Calculated properties

CdBaPF (100) in P4/nmm, #129, 13.1 Å thin film by hybrid DFT (HSE06) -> EA 2.20 eV
anatase TiO2 (110), 5.3 Å thin film by DFT (PBEsol) -> EA 4.37 eV [measured: TiO2 (anatase, I41/amd): electron affinity = 4.1 eV (conduction band minimum relative to vacuum)]
SnGe2N4 (010) in P21/m, #11, 8.0 Å thin film by SCAN -> EA 5.58 eV
ordered Sn0.5Ge0.5 (110) in F-43m, #216, H-passivated thin film, t = 6.6 Å by DFT-LDA -> EA 3.85 eV
RhF3 (11-20) in R-3c, #167, 9.8 Å thin film by BLYP -> EA 6.53 eV
zincblende Si0.5Ge0.5 (110) in F-43m, #216, H-passivated thin film, t = 11.8 Å by HSE06@PBE -> EA 3.22 eV
rock-salt NaCl in Fm-3m, (001) surface, 11.2 Å film by vdW-DF-cx -> EA 1.15 eV [measured: NaCl (Fm-3m): electron affinity = 0.5 eV (single crystal, from Ag vacuum threshold minus Ag contact barrier, internal photoemission threshold)]
ScBiSSeTe, neutral Se vacancy (next to 2 Bi and 1 Sc) in a sheet, 20-atom cell by DFT (PBE) (remark: doubtful) -> EA 4.82 eV
Bi2O2Se (101) in I4/mmm, #139, 7.4 Å thin film by DFT (PBEsol) -> EA 3.07 eV
Mg3H2Cl4 in I4/mmm, (100) surface, 10.9 Å film by PBE+D3 -> EA 3.35 eV
InP, thin (110)-oriented layer, around 8 angstroms thick, outermost phosphorus swapped out for antimony by DFT (PBE) -> EA 3.65 eV
Sb4Ga2Se6Te3 in Cm, sheet, 2 layers by PBE+D3 (remark: doubtful) -> EA 4.12 eV
ordered Mg0.5Zn0.5Cl2 in C2/m, #12, 2D form, 2-layer-thick film by PBEsol+D3(BJ) -> EA 3.54 eV
Ga2Al3P4As in Cm, (010) surface, 5.8 Å film by HSE06@PBE -> EA 4.89 eV
InScYN3, thin (010)-oriented layer, ~7 Å thick, indexed on the ordered crystal's axes by DFT (PBEsol) -> EA 2.83 eV
PbYPS (110) in P4/mmm, #123, 5.8 Å thin film by rev-vdW-DF2 -> EA 3.08 eV
tetragonal YOF (100), 5.7 Å thin film by DFT (PBEsol) -> EA 1.30 eV
thortveitite-type In2Si2O7 (110), 10.4 Å thin film by DFT (PBE) -> EA 4.91 eV
ordered WS1.2Se0.8 in Cm, #8, 2D form, layer number N = 1 by DFT-LDA -> EA 4.00 eV
Ca2SrF6 (100) in I4/mmm, #139, 3.9 Å thin film by PBE+D3(BJ) -> EA 1.14 eV
hexagonal diamond Si in P63/mmc, (10-10) surface, 10.0 Å film, hydrogen-capped by DFT-LDA -> EA 3.72 eV
Al2CTe (11-20) in R3m, #160, 9.2 Å thin film by HSE06@PBE -> EA 3.69 eV
hexagonal BiNa3 (0001) in P63/mmc, #194, 14.4 Å thin film by WC -> EA 2.70 eV
In2MgSe4 in R-3m, #166, 2D form, 2-layer-thick film by PBEsol+D3 -> EA 4.78 eV
ThTe3 in P21/m, sheet, 1 layer by rVV10 -> EA 5.01 eV
Ca2NH (10-10) in P-3m1, #164, 15.0 Å thin film by DFT (PBEsol) -> EA 1.36 eV
CdGeN2 (11-20) in R3m, #160, 8.4 Å thin film by DFT (PBE) -> EA 5.00 eV
AlGaInP3 (110) in C2221, #20, 15.9 Å thin film by DFT (r2SCAN) -> EA 4.29 eV
r-BN in R3m, #160, 2D form, layer number N = 1 by DFT (PBEsol) -> EA 1.28 eV [measured: BN (cubic, F-43m): electron affinity = -0.3 eV]
hexagonal BaCl2 (10-10), 20.8 Å thin film by HSE06@PBE -> EA 1.88 eV
Janus SnSSe in P3m1, #156, 2D form, 2-layer-thick film by HSE06@PBE (remark: doubtful) -> EA 5.36 eV
monoclinic ZrO2 in P21/c, (001) surface, 7.8 Å film by HSE06@PBE -> EA 2.55 eV [measured: ZrO2 (phase not stated): electron affinity = 2.07 eV]